Simulation summary

[r2SCAN] FeRuPt6 [C2/m]: mean Bader basin volume (Fe) = 9.6 Å³, mean Bader basin volume (Ru) = 13.2 Å³, mean Bader basin volume (Pt) = 16.0 Å³